formula; space group; case; method; remark; highest phonon wavenumber at q = 0 (without LO–TO splitting) [cm-1]
Fe2AlSi; P4/mmm; -; r2SCAN; without LO-TO splitting; 384
Al₇PSb₆; No. 119; -; PBEsol; without LO-TO splitting; 370
CoLa₂Sn; No. 62; -; MACE-MPA-0 (machine-learned potential); without LO-TO splitting; 146
SrCaY2O8; Cm; -; MACE-MPA-0 (machine-learned potential); without LO-TO splitting; 915
Co₄Nb₅W; No. 123; -; PET-OMat-S (machine-learned potential); "doubtful: it relaxed to a cell whose proportions differ from the given one's by over 8%; without LO-TO splitting"; 240
As₂O₂Se; No. 139; -; MACE-MPA-0 (machine-learned potential); without LO-TO splitting; 472
Ba5N4; Cmce; -; SevenNet-0+D3(BJ) (machine-learned potential); "doubtful: it relaxed to a cell whose proportions differ from the given one's by over 8%; without LO-TO splitting"; 1105
UIr3B2; P6/mmm; +1% uniaxial strain along [0001]; r2SCAN; "doubtful; without LO-TO splitting"; 612